1. Cs₂MgGeS₄ (I4̄2m, #121): HSE06 calculated band gap 4.0 eV
2. Si3N (Cmmm): HSEsol calculated band gap 0.0 eV
3. Sr₃NiSb₂O₉ (P3̄m1, #164): HSE06 calculated band gap 2.2 eV
4. PbCd₂SSe₂ (Cm, #8), on the lattice of HgCd2SSe2: HSE06 calculated band gap 2.0 eV
5. PbZn3S4 (R3m), on the lattice of PbZn3Se4: PBEsol calculated band gap 0.7 eV
6. Hf₄CoNi₃Ge₄ (I4̄2m, #121), +2% biaxial strain in the (001) plane: r²SCAN calculated band gap 0.0 eV
7. C₆H₄F₄Br₂P₂ (P1̄, #2), at 4.5 GPa: r2SCAN+rVV10+SOC calculated band gap 2.6 eV
8. AuCuBr₆ (P3, #143): LDA calculated band gap 0.0 eV
9. BaAuBiS3 (P21/m): HSE06 calculated band gap 0.0 eV
10. Ti₂PtNi (P2₁/m, #11): PBEsol calculated band gap 0.0 eV
11. LaCeCu₂Ge₂ (P6̄m2, #187): HSE12s calculated band gap 0.0 eV
12. PbCu3S2Se2 (Fmm2): rMS-RPBEl calculated band gap 0.0 eV
13. Na2AlH5 (P4/mmm), +1.2% biaxial strain in the (110) plane: HSE06 calculated band gap 2.9 eV
14. RuIrCo4 (C2/m): HSE03 calculated band gap 0.0 eV
15. LiZrIrSi (F4̄3m, #216): HSE06 calculated band gap 2.2 eV
16. Ca₃Al₃Sn₂VO₁₄ (P321, #150): HSE06 calculated band gap 3.2 eV